{"formula": "Sr3SeTe2", "sg": "P-6m2", "case": "neutral Sr vacancy (next to 3 Se and 3 Te), 24-atom cell, from the pure elements", "xc": "DFT (r2SCAN)", "formation energy [eV]": 6.37}
{"formula": "τ-Co21Zr2B6", "case": "neutral interstitial oxygen, 29-atom supercell, elemental reference states", "xc": "DFT-PBE", "remark": "doubtful", "formation energy [eV]": 2.27}
{"formula": "tausonite (TiSrO3)", "case": "neutral titanium vacancy, 40-atom supercell, elemental reference states", "xc": "DFT (r2SCAN)", "remark": "doubtful: it includes the strain energy of another functional's geometry", "formation energy [eV]": 16.13}
{"formula": "hexagonal indium sulfide (InS)", "sg": "P-6m2, No. 187", "case": "neutral indium vacancy (site 2 of 2), in-plane strain: +3% biaxial, plane: (0001), cell size: 32 atoms, μ_In at the In-rich limit", "xc": "PBE+D3(BJ)", "formation energy [eV]": 2.86}
{"formula": "TaNbP4", "sg": "Cm", "case": "neutral Nb-on-Ta antisite, 36-atom cell, from the pure elements", "xc": "AM05", "remark": "doubtful: it includes the strain energy of another functional's geometry", "formation energy [eV]": -0.08}
{"formula": "tetragonal indium aluminum nitride (InAlN2)", "sg": "I-42d, No. 122", "case": "neutral indium vacancy, 32-atom supercell, elemental reference states", "xc": "DFT-PBE", "formation energy [eV]": 5.24}
{"formula": "NiCu2Al3", "sg": "P2/m", "case": "neutral Al vacancy (next to 6 Cu and 2 Ni), 24-atom cell, from the pure elements", "xc": "DFT (r2SCAN)", "formation energy [eV]": 1.21}
{"formula": "CdHg2SeTe2", "sg": "P3m1", "case": "neutral Te-on-Se antisite, 24-atom cell, from the pure elements", "xc": "r2SCAN+D3(BJ)-ATM", "formation energy [eV]": 0.25}
{"formula": "WC-type NbN", "case": "neutral nitrogen vacancy, 36-atom cell, Nb-rich growth conditions", "xc": "DFT (r2SCAN)", "remark": "doubtful: it includes the strain energy of another functional's geometry", "formation energy [eV]": 2.10}
{"formula": "monoclinic SiGe", "sg": "C2/c, No. 15", "case": "neutral germanium on the silicon site, 64-atom cell, Si-rich growth conditions", "xc": "DFT-PBEsol", "formation energy [eV]": -0.01}
{"formula": "cubic Ba", "sg": "Im-3m, No. 229", "case": "neutral interstitial carbon, 32-atom supercell, elemental reference states", "xc": "PET-OMAD-S (machine-learned potential)", "formation energy [eV]": 1.85}
{"formula": "tetragonal calcium nickel phosphide (CaNi2P2)", "sg": "I4/mmm, No. 139", "case": "neutral calcium on the nickel site, 25-atom supercell, elemental reference states", "xc": "revTPSS", "remark": "doubtful: it includes the strain energy of another functional's geometry", "formation energy [eV]": 2.77}
{"formula": "monoclinic GeSi2N4", "sg": "Cc, No. 9", "case": "neutral nitrogen vacancy (site 2 of 4), 28-atom supercell, elemental reference states", "xc": "PBE+D3(BJ)", "remark": "doubtful: it includes the strain energy of another functional's geometry", "formation energy [eV]": 4.18}
{"formula": "orthorhombic bismuth selenide (Bi2Se3)", "sg": "Pnma, No. 62", "case": "neutral interstitial fluorine, 40-atom cell, Bi-rich growth conditions", "xc": "PBE+D3(BJ)", "formation energy [eV]": -2.03}
{"formula": "trigonal indium gallium aluminum nitride (InGa3Al2N6)", "sg": "P3m1, No. 156", "case": "neutral aluminum on the gallium site (site 1 of 3), 36-atom supercell, elemental reference states", "xc": "DFT-PBE", "formation energy [eV]": -1.83}
{"formula": "MoSi2-type Au2Al", "case": "neutral gold vacancy, 27-atom cell, Al-rich growth conditions", "xc": "DFT-PBEsol", "remark": "doubtful: it includes the strain energy of another functional's geometry", "formation energy [eV]": 0.65}
{"formula": "rhombohedral titanium nickel aluminum antimonide (Ti2Ni2AlSb)", "sg": "R3m, No. 160", "case": "neutral aluminum vacancy, 24-atom supercell, elemental reference states", "xc": "DFT-PBEsol", "formation energy [eV]": 4.20}
{"formula": "trigonal Cd2SSe", "sg": "P3m1, No. 156", "case": "neutral selenium vacancy, 36-atom supercell, elemental reference states", "xc": "PET-OMAD-S (machine-learned potential)", "formation energy [eV]": 2.43}
{"formula": "wurtzite AlN", "case": "neutral interstitial oxygen, 36-atom cell, Al-rich growth conditions", "xc": "DFT-PBEsol", "remark": "doubtful: it includes the strain energy of another functional's geometry", "formation energy [eV]": 1.10}
{"formula": "cubic zirconium titanium nitride (ZrTi3N4)", "sg": "Pm-3m, No. 221", "case": "neutral nitrogen vacancy (next to 6 Ti), 32-atom supercell, elemental reference states", "xc": "DFT-PBEsol", "formation energy [eV]": 2.64}
{"formula": "TaWS4", "sg": "P-6m2", "case": "neutral W vacancy, 24-atom cell, from the pure elements", "xc": "vdW-DF", "remark": "doubtful: it includes the strain energy of another functional's geometry", "formation energy [eV]": 5.40}
{"formula": "orthorhombic zirconium silicide (ZrSi2)", "sg": "Cmcm, No. 63", "case": "neutral interstitial boron, 30-atom cell, Si-rich growth conditions", "xc": "DFT (r2SCAN)", "formation energy [eV]": 2.61}
{"formula": "Li2TaNbO6", "sg": "R3", "case": "neutral Li-on-Nb antisite, 40-atom cell, from the pure elements", "xc": "PW91", "remark": "doubtful: it includes the strain energy of another functional's geometry", "formation energy [eV]": 11.71}
{"formula": "trigonal AlIn2P2As", "sg": "P3m1, No. 156", "case": "neutral indium vacancy (next to 1 As and 3 P), 24-atom supercell, elemental reference states", "xc": "PET-OMat-S (machine-learned potential)", "formation energy [eV]": 3.56}
{"formula": "TiCuAl4", "sg": "I-4m2", "case": "neutral Ti vacancy, 24-atom cell, from the pure elements", "xc": "DFT (LDA)", "formation energy [eV]": 1.76}
{"formula": "rock-salt ZrN", "sg": "Fm-3m", "case": "neutral C interstitial, 32-atom cell, N-rich", "xc": "MACE-MPA-0 (machine-learned potential)", "formation energy [eV]": 3.99}
{"formula": "Cd2SbPS6", "case": "neutral antimony on the cadmium site in a sheet, 30-atom supercell, elemental reference states", "xc": "DFT-PBE", "remark": "doubtful: it includes the strain energy of another functional's geometry", "formation energy [eV]": 1.68}
{"formula": "cubic Sr-Sc-Ir compound SrScIr4", "sg": "F-43m, No. 216", "case": "neutral iridium on the scandium site, 24-atom supercell, elemental reference states", "xc": "DFT-PBEsol", "formation energy [eV]": 4.55}
{"formula": "triclinic BiSbSeTe2", "sg": "P1, No. 1", "case": "neutral tellurium vacancy (site 4 of 4), 30-atom supercell, elemental reference states", "xc": "DFT-PBE", "remark": "doubtful: it includes the strain energy of another functional's geometry", "formation energy [eV]": 1.33}
{"formula": "CsCl-type AgSc", "case": "neutral silver vacancy, 32-atom cell, Sc-rich growth conditions", "xc": "MACE-MPA-0 (machine-learned potential)", "formation energy [eV]": 0.91}
{"formula": "orthorhombic Ag-In compound Ag3In", "sg": "Cmmm, No. 65", "case": "neutral silver self-interstitial, in-plane strain: +0.5% biaxial, plane: (110), cell size: 32 atoms, μ_In at the In-rich limit", "xc": "DFT (r2SCAN)", "remark": "doubtful: it includes the strain energy of another functional's geometry", "formation energy [eV]": 2.80}
{"formula": "rhombohedral thallium vanadium carbide (TlVC2)", "sg": "R3m, No. 160", "case": "neutral carbon vacancy (3-fold site), 28-atom supercell, elemental reference states", "xc": "BLYP", "remark": "doubtful: it includes the strain energy of another functional's geometry", "formation energy [eV]": 0.81}